- Sc9Al9S2N16 (space group No. 143), close pair: LDA (remark: doubtful: it includes the strain energy of another functional's geometry) pairwise interaction energy ΔE_int (positive = repulsive) -1.253 eV
- Si7Sb (space group No. 166), far pair: r2SCAN pairwise interaction energy ΔE_int (positive = repulsive) 0.046 eV
- HfNb8N9 (space group No. 109), far pair: PET-MAD-S 1.6 (machine-learned potential) pairwise interaction energy ΔE_int (positive = repulsive) 0.064 eV
- In7Sb7S7P2Te12 (space group P1), middle pair: r2SCAN+D4+SOC (remark: doubtful: it includes the strain energy of another functional's geometry) pairwise interaction energy ΔE_int (positive = repulsive) 0.615 eV
- In8RuP6As3 (space group Cm), middle pair: PBEsol pairwise interaction energy ΔE_int (positive = repulsive) -0.251 eV
- K4Ta2Sb2O11N (space group Pm), far pair: r2SCAN (remark: doubtful: it includes the strain energy of another functional's geometry) pairwise interaction energy ΔE_int (positive = repulsive) -0.561 eV
- In2Ga2Al2Sb5As (space group No. 156), far pair: PW91 (remark: doubtful: it includes the strain energy of another functional's geometry) pairwise interaction energy ΔE_int (positive = repulsive) -0.191 eV
- Sr6Si4Sb7Se (space group P1), far pair: rev-vdW-DF2 (remark: doubtful: it includes the strain energy of another functional's geometry) pairwise interaction energy ΔE_int (positive = repulsive) -0.012 eV
- W4PS5Se2 (space group No. 156), close pair: GFN1-xTB (tight binding) pairwise interaction energy ΔE_int (positive = repulsive) -0.164 eV
- Hf9Si9C16P2 (space group Cm), close pair: r2SCAN (remark: doubtful) pairwise interaction energy ΔE_int (positive = repulsive) 2.824 eV
- Y4Sc2In2SN7 (space group No. 44), far pair: r2SCAN (remark: doubtful) pairwise interaction energy ΔE_int (positive = repulsive) 0.094 eV
- Li7ZnSi4 (space group No. 8), middle pair: LDA (remark: doubtful: it includes the strain energy of another functional's geometry) pairwise interaction energy ΔE_int (positive = repulsive) 0.106 eV
- Ge2AlSi13 (space group No. 1), close pair: PBEsol pairwise interaction energy ΔE_int (positive = repulsive) 0.027 eV
- InGe14Si3 (space group No. 143), far pair: PBEsol (remark: doubtful: the cell, or its vacuum, may be too small for this result) pairwise interaction energy ΔE_int (positive = repulsive) 0.118 eV
- Al7SnTe2Se2S4 (space group Cm), middle pair: PBE+D3(BJ) (remark: doubtful) pairwise interaction energy ΔE_int (positive = repulsive) -0.231 eV
- Zr3Ti10Mo2N15 (space group No. 12), far pair: r2SCAN+SOC (remark: doubtful: it includes the strain energy of another functional's geometry) pairwise interaction energy ΔE_int (positive = repulsive) -0.001 eV
- Al7SnSe6S2 (space group No. 156), close pair: r2SCAN+D3(BJ) (remark: doubtful: the reference from which the result counts may be unsound) pairwise interaction energy ΔE_int (positive = repulsive) 0.050 eV
- Na5MgAg2O4 (space group No. 5), far pair: r2SCAN (remark: doubtful: it includes the strain energy of another functional's geometry) pairwise interaction energy ΔE_int (positive = repulsive) -0.152 eV
- AlPb5S2Se2Te2 (space group Cm), close pair: r2SCAN (remark: doubtful) pairwise interaction energy ΔE_int (positive = repulsive) -0.235 eV
- InGa7Sb8 (space group No. 8), close pair: PBE pairwise interaction energy ΔE_int (positive = repulsive) -0.023 eV
- MoWHO5 (space group No. 8), close pair: PBE pairwise interaction energy ΔE_int (positive = repulsive) 0.139 eV
- MnFe3Co2Ni10 (space group No. 25), close pair: PBEsol (remark: doubtful: the cells may differ in a second way, such as a distortion that only some of them made, so their differences needn't come from the stated change) pairwise interaction energy ΔE_int (positive = repulsive) -0.079 eV
- In3Al5GaN9 (space group No. 143), far pair: rSCAN (remark: doubtful: it includes the strain energy of another functional's geometry) pairwise interaction energy ΔE_int (positive = repulsive) 0.019 eV
- Bi7Sb (space group No. 166), far pair: PBEsol (remark: doubtful: the cell, or its vacuum, may be too small for this result) pairwise interaction energy ΔE_int (positive = repulsive) -0.005 eV
- In8O11N (space group No. 1), far pair: r2SCAN (remark: doubtful: the cells may differ in a second way, such as a distortion that only some of them made, so their differences needn't come from the stated change) pairwise interaction energy ΔE_int (positive = repulsive) 0.192 eV
- CdPd7Si4 (space group No. 8), far pair: PET-OMAD-S (machine-learned potential) (remark: doubtful: the cells may differ in a second way, such as a distortion that only some of them made, so their differences needn't come from the stated change) pairwise interaction energy ΔE_int (positive = repulsive) -0.784 eV
- In3Al6CN8 (space group No. 1), far pair: PBEsol (remark: doubtful: the reference from which the result counts may be unsound) pairwise interaction energy ΔE_int (positive = repulsive) -0.113 eV
- B9GeAl2Sb12 (space group No. 156), middle pair: MACE-MPA-0 (machine-learned potential) pairwise interaction energy ΔE_int (positive = repulsive) -0.246 eV
- In2Ga9GeAs12 (space group No. 156), far pair: PBEsol pairwise interaction energy ΔE_int (positive = repulsive) 0.068 eV
- Nb2Sn2S5ClSe2 (space group Cm), far pair: PET-MAD-S 1.6 (machine-learned potential) (remark: doubtful: it includes the strain energy of another functional's geometry) pairwise interaction energy ΔE_int (positive = repulsive) 1.007 eV
- Li8I7Br (space group No. 69), close pair: r2SCAN (remark: doubtful: it includes the strain energy of another functional's geometry) pairwise interaction energy ΔE_int (positive = repulsive) -0.019 eV
- Si4O7N (space group No. 1), middle pair: PBE+D3(BJ) (remark: doubtful: it includes the strain energy of another functional's geometry) pairwise interaction energy ΔE_int (positive = repulsive) -0.055 eV